Simulation summary

Q: What does r2SCAN+rVV10 give for a P-3m1 hexagonal La2O3 (0001) film, free-standing, 4 cation layers (1 NH3 adsorbed per side per 53 Å², (2×2) surface unit cell, indices of the 3.9 × 3.9 × 6.1 Å bulk cell) (remark: not checked against measurements)?
A: The mean bond length of NH3 bound to 1 cation (at the surface) is 2.71 Å, the mean Bader charge of NH3 bound to 1 cation (at the surface) is 0.04 e, the mean bond length of O bound to 3 cations (at the surface) is 2.35 Å and the mean Bader charge of O bound to 3 cations (at the surface) is -1.38 e.